Simulation summary

Calculations on SrBaB2Se5 (space group P1, triclinic) (same cell size and shape as BaSrB2S5) with GGA-PBEsol (remark: without LO-TO splitting) yield a highest Γ-point phonon frequency of 813 cm⁻¹.
With r²SCAN, we obtain for ordered Sc0.25Al0.5Ga0.25N (space group Pmm2, orthorhombic) (remark: without LO-TO splitting) a highest Γ-point phonon frequency of 718 cm⁻¹.
Calculations on Al2TeSe4 (space group I4/m, tetragonal) (-3% strain along the [110] axis, no transverse cell relaxation) with r²SCAN (remark: without LO-TO splitting) yield a highest Γ-point phonon frequency of 418 cm⁻¹.
With GGA-PBEsol, we obtain for In4NPAs2 (space group P3m1, trigonal) (+3% biaxial strain parallel to (10-10), zero out-of-plane strain) (remark: without LO-TO splitting) a highest Γ-point phonon frequency of 461 cm⁻¹.
With PET-MAD-S 1.6 (machine-learned potential), we obtain for scandium niobate (space group Cmc21, orthorhombic) ((001)-plane biaxial strain: +1.6%) (remark: without LO-TO splitting) a highest Γ-point phonon frequency of 915 cm⁻¹.
Calculations on NiPtV6 (space group Pm-3, cubic) with PET-OMat-S (machine-learned potential) (remark: without LO-TO splitting) yield a highest Γ-point phonon frequency of 334 cm⁻¹.
Calculations on Li2KP (space group Fm-3m, cubic) with optPBE-vdW (remark: without LO-TO splitting) yield a highest Γ-point phonon frequency of 277 cm⁻¹.
Calculations on InAl2YO6 (space group R-3, rhombohedral) with SevenNet-l3i5 (machine-learned potential) (remark: without LO-TO splitting) yield a highest Γ-point phonon frequency of 638 cm⁻¹.
Calculations on InGa3Ba (space group I4mm, tetragonal) with PET-OMAD-S (machine-learned potential) (remark: without LO-TO splitting) yield a highest Γ-point phonon frequency of 172 cm⁻¹.
Calculations on ordered Ga0.5Al0.5N (space group Pmmn, orthorhombic) with GGA-PBEsol (remark: without LO-TO splitting) yield a highest Γ-point phonon frequency of 675 cm⁻¹.
With PET-OMAD-S (machine-learned potential), we obtain for AlGa2BP4 (space group R3m, rhombohedral) (same cell size and shape as Ga2AlBAs4) (remark: without LO-TO splitting) a highest Γ-point phonon frequency of 639 cm⁻¹.
Calculations on Sc2O2Te (space group P-3m1, trigonal) with PET-OMAD-S (machine-learned potential) (remark: without LO-TO splitting) yield a highest Γ-point phonon frequency of 475 cm⁻¹.
Calculations on Ni2Pt7 (space group P-31m, trigonal) (P = 2.5 GPa) with GGA-PBEsol (remark: without LO-TO splitting) yield a highest Γ-point phonon frequency of 220 cm⁻¹.
Calculations on marcasite-type iridium pernitride with optB88-vdW (remark: without LO-TO splitting) yield a highest Γ-point phonon frequency of 862 cm⁻¹.
Calculations on CoCu3 (space group R-3m) (on the lattice of CoPt3) with PET-OMat-S (machine-learned potential) (remark: without LO-TO splitting) yield a highest Γ-point phonon frequency of 157 cm⁻¹.
Calculations on NbTaC (space group Fmmm, orthorhombic) with r²SCAN (remark: without LO-TO splitting) yield a highest Γ-point phonon frequency of 518 cm⁻¹.